Computed values

crystal, system, method, remark, mean polar displacement Δ_Zr along a [Å], mean polar displacement Δ_Zr along b [Å], mean polar off-centring of zirconium along the c axis [Å]
"perovskite BaZrO3:Sc,F (1 Sc_Zr + 1 F_O per 8 f.u.)", "lowest-energy ordering sampled, stress-free Pm structure, pseudocubic axes labeled so that a ≤ b ≤ c", PBEsol, not checked against measurements; its symmetry isn't settled; includes local shifts around the defects, 0.001, 0.025, 0.000
perovskite SrZrO3 with 1 Al substituting for Zr and 1 H interstitial per 8 formula units, "lowest-energy configuration found, zero stress, space group P1, pseudocubic axes with a ≤ b ≤ c", r²SCAN+rVV10, not checked against measurements; includes local shifts around the defects, 0.014, 0.004, 0.005
"perovskite SrZrO3:Mg,La (1 Mg_Zr + 2 La_Sr per 8 f.u.)", "lowest-energy configuration found, zero stress, space group P1, pseudocubic axes with a ≤ b ≤ c", PBEsol, not checked against measurements; includes local shifts around the defects, 0.001, 0.010, 0.011